Compound, Symmetry, Method, Band gap pressure coefficient [meV/GPa], Computed volume deformation potential of the band gap a_V [eV], Computed change in the smallest direct energy gap per unit volumetric strain [eV], Bulk modulus [GPa]
BSe, #166, r2SCAN+rVV10, -180, 5.48, 2.06, 30.5